Computed values

compound	case	theory	remark	initial-state Zn 1s core-level shift (CLS) from the mean Zn binding energy in the defect-free film [eV]	initial-state zinc 1s core-electron binding energy minus that of the same atom without the defect [eV]
a-InGaZnO4 (cooling rate 3 K/ps)	Zn atom (bonded to 4 O; 2.91 Å from the defect) (the higher in shift of 2 such) at an O vacancy holding one H (charge -1; as H on metal; the missing O was bonded to 2 In and 1 Zn; nearest metals Zn at 1.4 Å, Ga at 1.5 Å, In at 2.4 Å, Zn at 2.9 Å and Zn at 3.5 Å)	r2SCAN meta-GGA	not checked against measurements; a learned potential made the glass; metals trap two of the electrons, and in HSE06 such forms are almost never as stable as charge +1; without the cell's charged background, about 0.2 eV higher per unit of positive charge; with the core hole its sign may differ	0.40	0.26